Computed values

formula; symmetry; case; theory; result
GaInN2; P3m1; under +1.2% shear between [0001] and [1-100]; PBEsol; lowest optical phonon at the zone centre (negative if imaginary) 105.4 cm⁻¹
Sn3P4; P63/m; -; PBE; lowest optical phonon at the zone centre (negative if imaginary) -146.1 cm⁻¹
AlGa; P4/mmm; at 6 GPa; rVV10; lowest optical phonon at the zone centre (negative if imaginary) 149.5 cm⁻¹
MoS4W; P-6m2; +0.5% strain applied along the [0001] axis; rev-vdW-DF2; lowest optical phonon at the zone centre (negative if imaginary) 27.52 cm⁻¹
GeSnTe2; Pm; -; LDA; lowest optical phonon at the zone centre (negative if imaginary) 44.26 cm⁻¹
iron monosilicide; P2_13; keeping the RuSi lattice; PBE; lowest optical phonon at the zone centre (negative if imaginary) 149.7 cm⁻¹
Fe2Mn; P-3m1; (0001) plane strained biaxially by -3%; MEAM (force field); lowest optical phonon at the zone centre (negative if imaginary) 84.77 cm⁻¹
Si3Sn; P3m1; -; PET-OMAD-S (machine-learned potential); lowest optical phonon at the zone centre (negative if imaginary) 62.88 cm⁻¹
cubic barium tin oxide; Pm-3m; -; PET-OMAD-S (machine-learned potential); lowest optical phonon at the zone centre (negative if imaginary) 120.5 cm⁻¹
CuO2Sc; P3m1; -; PBE; "lowest optical phonon at the zone centre (negative if imaginary) -106.2 cm⁻¹; mean electronic relative permittivity 6.202; long-wavelength refractive index (mean over directions) 2.490"
MoSeTe; R3m; -; PBE+D3(BJ); lowest optical phonon at the zone centre (negative if imaginary) 139.1 cm⁻¹
Pt3Hg3ZnSn; Pmm2; -; PET-OMat-S (machine-learned potential); lowest optical phonon at the zone centre (negative if imaginary) -43.19 cm⁻¹
tantalum tetratelluride; P4/mcc; (001) plane strained biaxially by -2.4%; PET-MAD-S 1.6 (machine-learned potential); lowest optical phonon at the zone centre (negative if imaginary) 53.62 cm⁻¹
AgCa2In; Amm2; -; PET-MAD-S 1.6 (machine-learned potential); lowest optical phonon at the zone centre (negative if imaginary) 83.69 cm⁻¹
NbPS4; I-4; (001) plane strained biaxially by +2%; PBE; lowest optical phonon at the zone centre (negative if imaginary) 96.61 cm⁻¹
alpha-titanium; -; (0001) plane strained biaxially by +1%; r²SCAN; lowest optical phonon at the zone centre (negative if imaginary) 149.6 cm⁻¹
Cu2PdSn; P-6m2; -; PET-OMat-S (machine-learned potential); lowest optical phonon at the zone centre (negative if imaginary) 82.73 cm⁻¹
chalcopyrite CuGaSe2; I-42d; -; PBEsol+D3(BJ); lowest optical phonon at the zone centre (negative if imaginary) 55.24 cm⁻¹
lithium hexafluorostannate; P-31m; -0.5% strain applied along the [11-20] axis; PBE; "lowest optical phonon at the zone centre (negative if imaginary) 164.6 cm⁻¹; mean electronic relative permittivity 2.249; long-wavelength refractive index (mean over directions) 1.500"
GeO4Sn; P-4m2; keeping the HfSnO4 lattice; PET-OMAD-S (machine-learned potential); lowest optical phonon at the zone centre (negative if imaginary) -62.79 cm⁻¹
MoS2Se2W; -; two-dimensional crystal, in-plane εxx = εyy = +0.8%; GFN1-xTB (tight binding); lowest optical phonon at the zone centre (negative if imaginary) 57.26 cm⁻¹
CdCl2-type nickel dichloride; -; -; LDA; lowest optical phonon at the zone centre (negative if imaginary) 186.7 cm⁻¹
alpha-germanium monotelluride; -; (0001) plane strained biaxially by +0.75%; PBE; lowest optical phonon at the zone centre (negative if imaginary) 83.26 cm⁻¹
AlAsB3N3; P3m1; -; PET-MAD-S 1.6 (machine-learned potential); lowest optical phonon at the zone centre (negative if imaginary) -54.93 cm⁻¹
NiPtW2; Pmm2; -; PET-OMat-S (machine-learned potential); lowest optical phonon at the zone centre (negative if imaginary) 73.22 cm⁻¹
PdTe2; P-3m1; +2% uniaxial strain along [1-100]; PBEsol; lowest optical phonon at the zone centre (negative if imaginary) 78.05 cm⁻¹
half-Heusler PdSbSc; -; -; MACE-MPA-0 (machine-learned potential); lowest optical phonon at the zone centre (negative if imaginary) 159.1 cm⁻¹
AlAsBBi; P3m1; -; PBE; lowest optical phonon at the zone centre (negative if imaginary) 59.19 cm⁻¹
CGa3Sc; Pm-3m; -; PET-OMat-S (machine-learned potential); lowest optical phonon at the zone centre (negative if imaginary) -228.2 cm⁻¹
Al2AsSb; R3m; -; PBE+D3(BJ); lowest optical phonon at the zone centre (negative if imaginary) 58.50 cm⁻¹
rocksalt titanium monocarbide; -; (111) plane strained biaxially by +2%; PBEsol; lowest optical phonon at the zone centre (negative if imaginary) 489.4 cm⁻¹
kalininite (zinc thiochromite); -; -; PBE; lowest optical phonon at the zone centre (negative if imaginary) 123.1 cm⁻¹